DFT results

Compound & Case & Method & Remark & Result \\
\hline
wurtzite AlN(0001) capacitor with shorted IrAl(110) electrodes & 8 cation planes thick, CsCl-type IrAl strained to fit the film, abrupt single-domain model, at the interface that the polarization points away from & r²SCAN+rVV10 & not checked against measurements; the electrode is strained by up to 5.8% & area-normalised count of contacts from film nitrogen to electrode aluminum 7.2 per nm²; minimum distance between N in the film and Al in the electrode 1.91 Å; mean contact distance between the film's nitrogen and the electrode's aluminum atoms 1.96 Å; area-normalised count of contacts from film nitrogen to electrode iridium 4.8 per nm²; minimum distance between N in the film and Ir in the electrode 2.20 Å; mean contact distance between the film's nitrogen and the electrode's iridium atoms 2.23 Å \\
a shorted capacitor of wurtzite Al0.67Sc0.33N (0001) on Ti-ended TiN(111) and under Al(111) & 8 cation planes thick, ordered alloy with zigzag chains of the rarer cation, rock-salt TiN and fcc Al strained to fit the film, abrupt single-domain model, polarized away from the top interface, at the interface that the polarization points away from & r²SCAN+rVV10 & not checked against measurements; the bottom electrode is strained by up to 5.6%; an electrode reconstructed & area-normalised count of contacts from film nitrogen to electrode aluminum 10.9 per nm²; minimum distance between N in the film and Al in the electrode 1.92 Å; mean contact distance between the film's nitrogen and the electrode's aluminum atoms 1.94 Å; area-normalised count of contacts from film scandium to electrode aluminum 14.5 per nm²; minimum distance between Sc in the film and Al in the electrode 2.96 Å; mean contact distance between the film's scandium and the electrode's aluminum atoms 3.26 Å \\